Calculated properties

* clean (110) facet of W, H2O adsorbed on a full inhibitor layer of 1-hexyne (bound by BuCCH → C6H9* + ½ H2; 5.4 per nm²), surface cell area 1.48 nm²: transition-state theory on r2SCAN+rVV10 (remark: this method missed its lab check on layers' densities and losses) Arrhenius activation energy of molecular desorption (250 °C) 0.36 eV, log10 of the prefactor of molecular desorption in s⁻¹ (250 °C) 14.9, log10 of the rate constant of molecular desorption in s⁻¹ (150 °C) 10.7, log10 of the rate constant of molecular desorption in s⁻¹ (250 °C) 11.5, log10 of the rate constant of molecular desorption in s⁻¹ (350 °C) 12.0, log10 of the rate constant of molecular desorption in s⁻¹ (450 °C) 12.4
* clean (110) facet of Mo, reaction InCp → C5H4In* + H* (by C-H scission; InCp = (cyclopentadienyl)indium) at a full inhibitor layer of (dimethylamino)trimethylsilane (bound by SiMe3(NMe2) → SiC5H14N* + ½ H2; 2.0 per nm²), 1.54 nm² surface unit cell, gas-phase pressure of 10 Pa: transition-state theory on rev-vdW-DF2//r2SCAN+rVV10 (remark: not checked against measurements; a higher saddle may lie on the way; from a constrained structure, not a true saddle; the inhibitors move aside, over an unknown barrier; the top may be a constrained point on the way into the layer; with estimated vibrations) log10 of the net rate per site in s⁻¹, ignoring competing reactions (150 °C) -2.9, log10 of the net rate per site in s⁻¹, ignoring competing reactions (250 °C) -2.3, log10 of the net rate per site in s⁻¹, ignoring competing reactions (350 °C) -1.9
* clean (100) facet of Cu, reaction Ru(EtCp)2 → C14H17Ru* + H* (by C-H scission; Ru(EtCp)2 = bis(ethylcyclopentadienyl)ruthenium), surface cell area 1.01 nm²: r2SCAN+rVV10 Bader charge of the reacting Cu atom at the transition state 0.22 e, Bader charge of the reacting C atom at the transition state -0.30 e, Bader charge of the reacting H atom at the transition state -0.07 e
* amorphous HfO2 with 6.7 F per nm², reaction F* + Hf(NEtMe)4 → NEtMe* + HfF(NEtMe)3 (Hf(NEtMe)4 = tetrakis(ethylmethylamido)hafnium), 1.19 nm² cell, gas at 10 Pa: transition-state theory on rev-vdW-DF2//r2SCAN+rVV10 (remark: this method missed its lab check on sticking probabilities; a higher saddle may lie on the way; crowded by its periodic images; one patch of a glass that a learned potential made; the slab has a lower form) Arrhenius activation energy of the reaction from the adsorbed state (250 °C) 0.60 eV, log10 of the rate constant of the reaction from the adsorbed state in s⁻¹ (250 °C) 5.5, log10 of the reverse rate constant in s⁻¹ (250 °C) 8.5, log10 of the forward rate per site in s⁻¹, ignoring the reverse reaction (250 °C) 4.0
* pristine TiN(100), dicarbonyl(cyclopentadienyl)(ethyl)ruthenium adsorbed on a full inhibitor layer of bis(dimethylamino)dimethylsilane (bound by SiMe2(NMe2)2 → SiC4H12N* + C2H6N*; 1.1 per nm²), 1.78 nm² surface unit cell, gas-phase pressure of 10 Pa: transition-state theory on r2SCAN+rVV10 (remark: not checked against measurements; its electronic state is in doubt; with estimated vibrations) log10 of the equilibrium fractional coverage by the intact molecule, ignoring reactions (250 °C) -6.5
* bare Ru(0001), reaction Ru(acac)3 → Ru(acac)2* + acac* (Ru(acac)3 = tris(acetylacetonato)ruthenium) at a full inhibitor layer of butanethiol (bound by BuSH → C4H9S* + ½ H2; 5.7 per nm²), 1.57 nm² cell, gas at 10 Pa: transition-state theory on r2SCAN+rVV10 (remark: not checked against measurements; a surface atom is drawn up, over an unknown barrier; from a constrained structure, not a true saddle; the final products' energy is unknown; with estimated vibrations) log10 of the net rate per site in s⁻¹, ignoring competing reactions (150 °C) -80.9, log10 of the net rate per site in s⁻¹, ignoring competing reactions (250 °C) -66.8, log10 of the net rate per site in s⁻¹, ignoring competing reactions (350 °C) -57.2
* α-cristobalite SiO2(101) with 4.9 Si-H per nm², reaction Si-H* + Hf(MeCp)2Me(OMe) → Si-OMe* + HfH(MeCp)2Me (Hf(MeCp)2Me(OMe) = methoxo(methyl)bis(methylcyclopentadienyl)hafnium), 1.63 nm² cell, gas at 10 Pa: transition-state theory on r2SCAN+rVV10 (remark: this method missed its lab check on sticking probabilities; a lower path may exist) log10 of the net rate per site in s⁻¹, ignoring competing reactions (150 °C) -11.3, log10 of the net rate per site in s⁻¹, ignoring competing reactions (250 °C) -10.0, log10 of the net rate per site in s⁻¹, ignoring competing reactions (350 °C) -9.1, log10 of the net rate per site in s⁻¹, ignoring competing reactions (450 °C) -8.4
* amorphous MoO3 with 4.1 OH per nm² (a model of molybdenum's native oxide), carrying the product of O-H* + MoO2Br2 → O-MoO2Br* + HBr, reaction MoO2Br* + H2 → (MoO2Br·H2)* (with its H-H bond parted), 1.46 nm² cell: optB88-vdW//r2SCAN+rVV10 (remark: not checked against measurements; a structure isn't fully relaxed; one patch of a glass that a learned potential made; the path was followed in a higher electronic state; the precursor's own reaction is doubtful) activation barrier (from the adsorbed state) 1.78 eV, transition-state energy (relative to the separated reactants) 1.69 eV
* a-Al2O3 with a surface OH coverage of 7.2 per nm², reaction [C2H5S2]* + MoCl5 → Cl* + [C2H5S2]MoCl4 at a full inhibitor layer of 1,2-ethanedithiol (bound by ethanedithiol + OH* → C2H5S2* + H2O; 2.7 per nm²), 1.11 nm² surface unit cell, gas-phase pressure of 10 Pa: transition-state theory on rev-vdW-DF2//r2SCAN+rVV10 (remark: not checked against measurements; an unconfirmed saddle; one patch of a glass that a learned potential made; the separated products may be too high; the slab has a lower form; with estimated vibrations) log10 of the net rate per site in s⁻¹, ignoring competing reactions (250 °C) 4.1, log10 of the net rate per site in s⁻¹, ignoring competing reactions (400 °C) 4.1, log10 of the net rate per site in s⁻¹, ignoring competing reactions (550 °C) 3.8
* β-Si3N4(0001) surface terminated with 6.0 Si-H and 6.0 NH groups per nm², MoCl5 adsorbed, 1.50 nm² surface unit cell, gas-phase pressure of 10 Pa: transition-state theory on ωB97M-V//r2SCAN+rVV10 (remark: not checked against measurements; includes a rearrangement of the surface; the adsorbed molecule has a nearly broken bond) log10 of the equilibrium fractional coverage by the intact molecule, ignoring reactions (250 °C) 0.0
* bare TaN(100) (cubic, distorted), reaction Ru(acac)3 → C15H20O6Ru* + H* (by C-H scission, on the surface's metal atoms; Ru(acac)3 = tris(acetylacetonato)ruthenium), surface cell area 1.54 nm²: r2SCAN+rVV10 (remark: crowded by its periodic images; the ideal slab's distortion is peculiar to this cell) C-H distance at the transition state (a bond that the reaction breaks) 1.71 Å, lower bound on the transition state's imaginary frequency 804 cm-1
* silicon (100) surface, 2×1 dimer reconstruction, with one chlorine atom on each dimer atom, reaction Cl* + Si3H8 → H* + SiH(SiH3)2Cl, surface cell area 1.18 nm²: r2SCAN+rVV10 length of the new H-Si bond in the product 1.49 Å